Simulation summary

When MgMn2AlGe2 in P4/nmm, #129 is calculated with DFT (r2SCAN), the bulk modulus B is 70 GPa.
We ran r2SCAN+rVV10 on Na2MgAs2 in P4/mbm, #127 and found that its bulk modulus B is 42 GPa.